Calculated properties

hexagonal NbSi2
functional: LDA
D(E) averaged from about 0.2 eV below to about 0.2 eV above E_F: 0.380 states/eV per atom